First-principles data

Formula; Symmetry; System; Functional; Remark; Result; measured
(100) tetragonal NiAgIn₄ surface; I422, no. 97; 13.6 Å film; DFT (PBE); -; density of states within about 0.2 eV of the Fermi energy 0.486 states/eV per atom; -
(112̄0) rhombohedral Al₄C₃ surface; -; 8.3 Å film; r2SCAN+D4; -; calculated band-gap energy 1.22 eV; bulk Al4C3 (R-3m): band gap 3.0 eV (approximate value)
(112̄0) rhombohedral TlYS₂ surface; R3̄m, no. 166; 5.9 Å film; r2SCAN meta-GGA; -; "average nearest-neighbor distance ⟨dNN⟩ 2.773 Å; geometric slab thickness excluding atomic radii 4.207 Å; shortest interatomic contact 2.591 Å"; -
ZrHfTi2O8; P2; -; MACE-MPA-0 (machine-learned potential); -; average volume per atom 13.2 Å^3/atom; -
monoclinic SbAsF₆; Pm, no. 6; -; PBE+D3(BJ); -; "a-axis lattice constant 4.431 Å; lattice parameter b 7.245 Å; cell parameter along the c axis 4.488 Å"; -
rhombohedral Ag₂BrI; R3m, no. 160; Cl_Br, 1 in 7; DFT (PBEsol); -; "a-axis lattice constant 4.448 Å; cell parameter along the c axis 21.67 Å; mean dopant–neighbour distance over the 4 closest atoms 2.593 Å; change in average atomic volume -0.855 %"; -
tetragonal ScGaP₂O₈; P4̄, no. 81; -; SevenNet-l3i5 (machine-learned potential); -; ΘD (elastic) 307.6 K; -
tetragonal NaScHgCd; P4mm, no. 99; -; PET-OMat-S (machine-learned potential); without LO-TO splitting; highest phonon wavenumber at q = 0 (without LO–TO splitting) 156 cm⁻¹; -
monoclinic Ga₃Te₂Se; Cm, no. 8; free-standing 2D crystal, 1 layer; PBE+D3(BJ); doubtful; electron affinity (EA) 3.73 eV; -
NaCl-type SnTe; -; neutral V_Sn, 32-atom cell; DFT (PBE); -; "mean radial shift ⟨Δr⟩ of the defect's first neighbours (negative if inward) 0.024 Å; largest atomic shift in the host crystal 0.048 Å"; -
GaP; -; -; DFT (PBEsol); -; calculated band-gap energy 1.46 eV; band gap 2.27 eV
SnGeSe2; Pmc21; sheet, 1 layer; HSE06@PBE; doubtful; electron affinity (EA) 3.10 eV; -
monoclinic Ge₂SSe₃; C2, no. 5; neutral S_Se (site 2 of 2), 48-atom cell; DFT (PBE); -; "calculated widest band gap in the vicinity of the Fermi level 1.784 eV; calculated E_LUMO − E_HOMO 1.784 eV"; -
In4AlSbAs4; P1; -; DFT (PBE); -; average volume per atom 29.5 Å^3/atom; -
TiNb2TaSi4; Pmm2; neutral Ti vacancy, 32-atom cell; optB88-vdW; -; density of states within about 0.4 eV of the Fermi energy 0.492 states/eV per atom; -
(101̄0) trigonal TiNb₃Ru₆Al₂ surface; P3̄m1, no. 164; 3.8 Å film; DFT (PBEsol); -; E_vac − EF 4.31 eV; -
GeAsSe; -; In_Ge (site 2 of 2) in a sheet, 1 in 8; HSE03; -; "calculated widest band gap in the vicinity of the Fermi level 2.179 eV; maximum local spin moment 0.142 μB"; -
rhombohedral Cr₂O₃; R3̄c, no. 167; neutral Crᵢ, 40-atom cell; PBEsol+U; doubtful: the moment doesn't fit the electron count, so bands are partly filled on this k-mesh; "total magnetic moment per cell 1.68 μB; maximum local spin moment 3.025 μB"; -
alpha-Sn; -; Ga_Sn, 1 in 32; DFT (PBE); doubtful; substitution energy -0.04 eV; -
monoclinic AlIn₂Ga₉N₁₂; Cm, no. 8; -; SevenNet-0 (machine-learned potential); -; average volume per atom 12.3 Å^3/atom; -
VFe; -; (110) thin film, about 10 Å thick, with Co for the outermost V; DFT (PBE); doubtful; E_vac − EF 4.70 eV; -
HfZrGeTiO8; I-4; -; PBE0; -; calculated band-gap energy 5.70 eV; -
(100) tetragonal Al₃PAs₂ surface; I4̄m2, no. 119; 8.0 Å film; DFT (PBE); -; ionization potential 5.44 eV; -
monoclinic Ti₅NiPd₂Si₈; Pm, no. 6; -; DFT (PBEsol); -; "average distance between Pd and its 6 nearest neighbours 2.504 Å; average distance between Ni and its 6 nearest neighbours 2.407 Å"; -